Computed values

- Mg3SrO4 (Cmmm): HSE06 calculated smallest direct gap 4.866 eV
- PNO (Cc): DSH calculated smallest direct gap 9.256 eV
- Ba2Ag5SbSe5S (Cm): BEEF-vdW calculated smallest direct gap 1.001 eV
- Ga3Al2AsSb4 (Imm2), +1.5% uniaxial strain along [010], other dimensions held: r²SCAN+D4 calculated smallest direct gap 0.543 eV